{"compound": "RbInGa2Br8", "space_group": "P-3", "method": "r²SCAN+rVV10", "electron density-of-states effective mass [mₑ]": 0.46, "effective density of states for electrons at T = 300 K [per cm³]": 7.9e+18, "splitting between the lowest and second-lowest conduction bands [eV]": 0.68, "hole eff. mass [mₑ]": 1.9, "m*_DOS,h [mₑ]": 4.7, "N_v at 300 K [per cm³]": 2.6e+20}
{"compound": "CuV3O8", "space_group": "P-1", "method": "r2SCAN meta-GGA", "electron density-of-states effective mass [mₑ]": 3.0, "effective density of states for electrons at T = 300 K [per cm³]": 1.3e+20, "energy distance to the next-lowest conduction band with the same spin orientation [eV]": 0.08, "energy separation to the opposite-spin conduction band minimum [eV]": 0.44, "hole eff. mass [mₑ]": 2.9, "m*_DOS,h [mₑ]": 2.9}
{"compound": "CsMn4O8", "space_group": "C2/m", "method": "r²SCAN+U", "electron density-of-states effective mass [mₑ]": 2.4, "effective density of states for electrons at T = 300 K [per cm³]": 9.2e+19, "energy distance to the next-lowest conduction band with the same spin orientation [eV]": 0.12, "energy separation to the opposite-spin conduction band minimum [eV]": 0.33, "hole eff. mass [mₑ]": 2.6, "m*_DOS,h [mₑ]": 3.1}
{"compound": "As2CaCdSr", "space_group": "Cmc21", "method": "r²SCAN+rVV10", "electron density-of-states effective mass [mₑ]": 0.17, "effective density of states for electrons at T = 300 K [per cm³]": 1.8e+18, "splitting between the lowest and second-lowest conduction bands [eV]": 0.34, "hole eff. mass [mₑ]": 0.45, "m*_DOS,h [mₑ]": 0.57, "N_v at 300 K [per cm³]": 1.1e+19}